Computed values

one Co atom filling a monovacancy 1.8 Å beneath the Ir(100) surface by rev-vdW-DF2 (remark: the real surface reconstructs, unlike this one) -> vertical offset of Co above the highest atoms of the clean substrate -1.87 Å, Δr(Co) relative to the lattice site 0.04 Å, r(Co–nearest Ir) 2.61 Å, atoms-in-molecules (AIM) charge of cobalt 0.43 e, maximum relaxation distance of any host atom 0.07 Å
amorphous Ga2O3, Ga atom (neighbours O at 1.82, 1.84, 1.89 and 1.91 Å; H at 1.79 Å; nearest metal Ga at 3.05 Å; 1.79 Å from the defect) at interstitial H (charge 0; as H on metal; nearest metals Ga at 1.8 Å, Ga at 2.5 Å, Ga at 2.5 Å, Ga at 2.8 Å and Ga at 3.0 Å) by r2SCAN (remark: a learned potential made the glass; this method's Ga and In couplings were 30 to 70% too small in two measured radicals; the isotropic part lacks core polarization; this form is never the stable one in HSE06) -> A_iso(⁶⁹Ga) -185 MHz, ⁶⁹Ga principal hyperfine coupling (smallest in magnitude) -152 MHz, ⁶⁹Ga hyperfine coupling Ayy (intermediate-magnitude principal value) -198 MHz, largest-magnitude principal component of the gallium-69 hyperfine interaction -204 MHz
gas-phase reaction AlH2(vinyl) → AlH + C2H4 by transition-state theory on ωB97M-V (remark: not checked against measurements) -> log10(k∞/s⁻¹) at 200 °C -17.9, log10(k∞/s⁻¹) at 300 °C -12.5, log10(k∞/s⁻¹) at 400 °C -8.6
amorphous phase of In-Ga-Zn-O with 3:1:2 cation stoichiometry, O atom (bonded to 2 In and 1 Zn; to 3 In and 1 Zn without the defect; 3.16 Å from the defect) at interstitial H (charge -1; as a hydroxyl; nearest metals Zn at 2.5 Å, Ga at 2.6 Å, Zn at 2.6 Å, Zn at 2.6 Å and In at 2.7 Å) by HSE06 on r²SCAN geometries (remark: such values missed their lab check; a learned potential made the glass; it may ionize in a larger cell; metals trap two of the electrons, and in HSE06 such forms are almost never as stable as charge +1; includes a lasting rearrangement of the glass) -> nuclear quadrupole coupling constant C_Q of ¹⁷O 6.03 MHz
reaction Ru(Me-amd)2* + H* → Ru(Me-amd)* + HMe-amd* on Ru(0001), HMe-amd: N,N'-dimethylacetamidine, Me-amd: N,N'-dimethylacetamidinate by harmonic transition-state theory on rev-vdW-DF2 (remark: this method missed its lab check on barriers; the path may rise further; a much lower path may exist; only an estimate, as no saddle converged) -> base-10 logarithm of the per-site forward rate constant in s⁻¹ at 200 °C and unit coverages -1.4, base-10 logarithm of the per-site forward rate constant in s⁻¹ at 300 °C and unit coverages 1.4, base-10 logarithm of the per-site forward rate constant in s⁻¹ at 400 °C and unit coverages 3.4, common logarithm of the rate constant of the back reaction in s⁻¹ per site, at 300 °C and unit coverages 5.9
TiN(111) with a mixed O/OH termination (O:OH = 2:1) filling all sites of the next N layer, N atom (in a molecule with no bond to the surface; bonded to H and 3 C; donating an H bond to O) of intact adsorbed NMe3, coverage 1.08 × 10¹⁴ cm⁻² by r²SCAN ΔSCF on r²SCAN+rVV10 geometries (remark: not checked against measurements; an idealized termination) -> initial-state part of the N 1s shift (relative to N bonded to 3 C in gaseous NMe3, after adding the adsorbate-free surface's work function) 3.06 eV
Al3Ni2 (P-3m1), Mg interstitial (Mg_i) by r2SCAN -> defect relaxation volume (180-site supercell) 10.3 Å^3, shortest defect–Al distance 2.59 Å, Bader charge on the Mg point-defect atom 1.58 e
beta-silicon nitride (P6_3/m), silicon–nitrogen divacancy (V_Si–V_N), N site type: 3 × Si at mean 1.74 Å, spin polarization 1 μB at q = 0 and 0 μB at q = -1, metastable minimum used for q = 0 by DD-r²SCAN (remark: from an extrapolated curve; such barriers missed their lab check, and real ones can be far lower) -> classical hole trapping barrier from configuration-coordinate potential energy curves, defect charge -1 before capture 0.28 eV
the gas-phase dissociative electron attachment e⁻ + WCl5(SMe2) → WCl5⁻ + Me2S by PBE0-D3(BJ)//ωB97X-D3(BJ) (remark: not checked against measurements) -> thermochemical threshold Eth(0 K) -2.27 eV
Cl-covered Si(001)-2×1, reaction PH3(g) + Cl* → PH2* + HCl(g) (exchange with a surface group; the two bonds swap partners) at a surface Ge atom next to Si, 2.36 nm² surface cell by HSE06-D3(BJ)//r²SCAN+rVV10 (remark: not checked against measurements) -> adsorption energy before reaction (negative if bound) -0.17 eV, reaction energy ΔE, separated reactants → separated products 0.08 eV, energy change from separated reactants to products still adsorbed on the surface 0.33 eV
ferroelectric LiTaO3 (R3c), B on Li's site by HSE06 (remark: a further charge may be stable) -> highest stable defect charge state 2 e, lowest stable charge state 0.00 e
one Zr atom on free-standing monolayer 1H-WS2 with a vacancy of one W and three of its S neighbours (cut from the upper face), where it lands from above by r²SCAN+rVV10 -> electrons lost by Zr according to Bader charge analysis 1.61 e, Hirshfeld spin population of Zr, N↑ − N↓ 0.29 μ_B, total spin magnetic moment 2 μ_B, d_min(Zr–S) 2.46 Å, d_min(Zr–W) 3.12 Å